Simulation summary

Compound  Space group  Case  Method  Remark  WF [eV]
tetragonal Sc2TiAs3(110)  I4/mmm, tetragonal  film thickness 8.0 Å  r²SCAN  -  3.91
monoclinic Pt2Ni2Cu5Al(100)  C2, monoclinic  film thickness 4.2 Å  HISS  -  5.02
tetragonal Mg4NbPd5(110)  P4/mmm, tetragonal  film thickness 8.3 Å  HSE  -  4.01
tetragonal Y2ScZn(110)  P4mm, tetragonal  film thickness 9.7 Å  r²SCAN  -  3.08
orthorhombic Hf2NiC(110)  Cmcm, orthorhombic  film thickness 13.1 Å  GGA-PBEsol  -  3.46
monoclinic Ca2O2Cl3(010)  C2/m, monoclinic  film thickness 4.0 Å  r²SCAN  -  6.66
MoIr3Al2  P4/mmm  (110) surface, 6.1 Å film  LDA  -  5.14
Ti2VMo2  R-3m  (0001) surface, 18.0 Å film  HSEsol  -  3.51
tetragonal Sr4Ag(001)  I4/m, tetragonal  film thickness 6.0 Å  HSE03  -  2.76
monoclinic Pd5Zn6(110)  C2/m, monoclinic  film thickness 10.5 Å  r²SCAN  -  4.18
tetragonal TiRu5Si4(101)  P4/mmm, tetragonal  film thickness 8.6 Å  GGA-PBEsol  -  4.42
tetragonal Sc3AuIn2(110)  P4/mmm, tetragonal  film thickness 9.4 Å  vdW-DF3-opt1  -  3.98
BaRh2In  -  (10-10) film, about 12 Å thick (on the ordered crystal's own axes), with Co for the outermost Rh  GGA-PBEsol  -  3.15
tetragonal PdCo2Ge2(100)  P4/mbm, tetragonal  film thickness 6.8 Å  LDA  -  4.90
orthorhombic V3SiC(001)  Pnma, orthorhombic  film thickness 11.1 Å  GGA-PBEsol  doubtful: the k-mesh, or the interpolation on it, may be too coarse  4.28
monoclinic Sc6Sb5Se(010)  C2/m, monoclinic  film thickness 12.2 Å  r²SCAN  -  4.20